First-principles data

compound & symmetry & case & functional & result \\
\hline
Ga$_5$InP$_4$As$_2$ & Pm, monoclinic & Se at the As position (next to 2 Ga and 2 In), 1 of 4 replaced & r²SCAN & lattice parameter along the a axis 6.925 Å; lattice parameter b 3.946 Å; cell length c 9.726 Å; mean distance between the dopant and its 4 nearest neighbours 2.604 Å; relative change in volume per atom 1.105 % \\
Ruddlesden–Popper bilayer strontium ruthenate & Ccce, orthorhombic & Sb at the Ru position, 1 of 8 replaced & r²SCAN & lattice parameter along the a axis 5.548 Å; lattice parameter b 20.65 Å; cell length c 5.547 Å; mean distance between the dopant and its 6 nearest neighbours 1.971 Å; relative change in volume per atom 0.978 % \\